Simulation summary

Within vdW-DF2, Pb_Ag (site 3 of 3) in Ag3Cu3P2S8 (P1) (1 in 6) is found to have a total magnetization of the cell of 0.998 Bohr magnetons and a highest spin moment of any atom of 0.169 Bohr magnetons. Ge substituting for P (next to 8 K and 3 Rb) in RbK5P2 (P3m1) (1 in 6) was studied in DFT-PBEsol (remark: doubtful: the moment doesn't fit the electron count, so bands are partly filled on this k-mesh), where its total magnetization of the cell equals 1.111 Bohr magnetons and its highest spin moment of any atom equals 0.538 Bohr magnetons. Ge_As (site 1 of 2) in Ba8AgAs5 (I-4) (10% Ge) was studied in DFT-HSE06, where its total magnetization of the cell equals 1 Bohr magnetons. Cr_Si in orthorhombic barium metasilicate (1 in 8) was studied in DFT-PBEsol, where its total magnetization of the cell equals 2 Bohr magnetons. Within r²SCAN+D3(BJ)-ATM, S substituting for As in KLi2As (R-3m) (1 in 16) (remark: doubtful) is found to have a total magnetization of the cell of 0.000 Bohr magnetons and a highest spin moment of any atom of 0.000 Bohr magnetons. Ce_Sr in strontium stannate (Imma) (25% Ce) was studied in mBEEF (remark: doubtful: the moment doesn't fit the electron count, so bands are partly filled on this k-mesh), where its total magnetization of the cell equals 1.208 Bohr magnetons and its highest spin moment of any atom equals 1.095 Bohr magnetons. Within r²SCAN+rVV10, Mn_Si (site 3 of 3) in 6H-silicon carbide (P6_3mc) (1 in 24) is found to have a total magnetization of the cell of 3 Bohr magnetons and a highest spin moment of any atom of 2.841 Bohr magnetons. Within vdW-DF-cx, Ta_Zr (site 2 of 4) in ordered ZrS1.75Se0.25 (P3m1) (1 in 12) (remark: doubtful) is found to have a total magnetization of the cell of 0.167 Bohr magnetons and a highest spin moment of any atom of 0.056 Bohr magnetons. Within DFT-PBEsol, V_Al (q = 0) in Ta4Mn5Al (P4/mmm) (40-atom cell) (remark: doubtful) is found to have a total magnetization of the cell of 9.461 Bohr magnetons. Within rVV10, V substituting for Te (site 1 of 3) in alpha-As2Te3 (C2/m) (8.33% V) (remark: doubtful: the moment doesn't fit the electron count, so bands are partly filled on this k-mesh) is found to have a total magnetization of the cell of 2.271 Bohr magnetons and a highest spin moment of any atom of 1.987 Bohr magnetons. Pb_i (q = 0) in galena (lead(II) sulfide) (Fm-3m) (32-atom cell) was studied in WC, where its total magnetization of the cell equals 0.008 Bohr magnetons and its highest spin moment of any atom equals 0.001 Bohr magnetons. Within DFT-r2SCAN, a neutral O interstitial in wolframite-type FeVO4 (P2/c) (24-atom cell) (remark: not the ground state) is found to have a total magnetization of the cell of 20 Bohr magnetons and a highest spin moment of any atom of 3.909 Bohr magnetons.